First-principles data

According to DFT (PBEsol), Mn substituting for Zn (site 1 of 2) in CdZnS2 (P3m1) (1 in 8) has a total magnetization of the cell of 4.998 μ_B and a largest on-site spin moment of 4.194 μ_B.
At the vdW-DF-C09 level, N at the O position (NO) in scheelite SrWO₄ (sublattice concentration 1/16) shows a total magnetization of the cell of 1 μ_B and a largest on-site spin moment of 0.725 μ_B.
At the DFT (PBEsol) level, N at the O position (NO) in wurtzite ZnO (P6₃mc) (sublattice concentration 1/18) shows a total magnetization of the cell of 0.932 μ_B and a largest on-site spin moment of 0.264 μ_B.
At the DFT (PBEsol) level, a neutral Si vacancy (site 5 of 7) in Ge5Si7 (Cm) (36-atom cell) (remark: doubtful) shows a total magnetization of the cell of 0.333 μ_B and a largest on-site spin moment of 0.062 μ_B.
According to DFT (PBE), a neutral N monovacancy (VN) (next to 6 Al) in ordered Ga₀.₂₅Al₀.₇₅N (R-3m) (32-site supercell) (remark: doubtful) has a total magnetization of the cell of 0.278 μ_B and a largest on-site spin moment of 0.010 μ_B.
At the rev-vdW-DF2 level, Fe substituting for Mo in 3R-MoTe2 (R3m) (8.33% Fe) shows a total magnetization of the cell of 1.999 μ_B and a largest on-site spin moment of 1.427 μ_B.
At the DFT (PBEsol) level, N at the O position (NO) (site 3 of 8) in LaScTa₂O₈ (P1) (sublattice concentration 1/16) shows a total magnetization of the cell of 1 μ_B and a largest on-site spin moment of 0.463 μ_B.
At the DFT (PBEsol) level, S at the N position (SN) (next to 3 Ge and 1 Si) in ordered Ge₁.₅Si₁.₅N₄ (R-3m) (sublattice concentration 1/16) (remark: doubtful) shows a total magnetization of the cell of 0.000 μ_B and a largest on-site spin moment of 0.000 μ_B.
According to DFT (PBE), a neutral Ag monovacancy (VAg) (site 2 of 2) in NaAgCl₂ (P2/m) (24-site supercell) has a total magnetization of the cell of 1 μ_B and a largest on-site spin moment of 0.229 μ_B.
According to HSE06 hybrid DFT, a neutral F monovacancy (VF) (site 2 of 2) in KFeF₃ (I4/mcm) (30-site supercell) has a total magnetization of the cell of 23 μ_B and a largest on-site spin moment of 3.478 μ_B.
At the DFT (PBEsol) level, a neutral Cd monovacancy (VCd) in ordered Cd₀.₅Mg₀.₅O (P3m1) (36-site supercell) shows a total magnetization of the cell of 1.999 μ_B and a largest on-site spin moment of 0.295 μ_B.
At the r2SCAN meta-GGA level, Fe at the Si position (FeSi) in kalsilite (KAlSiO₄) (P6₃) (sublattice concentration 1/6) shows a total magnetization of the cell of 3.999 μ_B and a largest on-site spin moment of 3.327 μ_B.